r2SCAN+rVV10 predicts that the clean Ag(111) surface after uptake of 10.4 N atoms/nm² (periodic surface cell, 0.86 nm² in area) (remark: a rebuilt layer, which a real surface needn't reach; from a provisional projection) has a mean N-Ag ICOHP (added N bonded to 6 Ag, with at least one of those over 0.6 Å above it) of -2.11 eV and a mean N-Ag bond order ICOBI (added N bonded to 6 Ag, with at least one of those over 0.6 Å above it) of 0.29.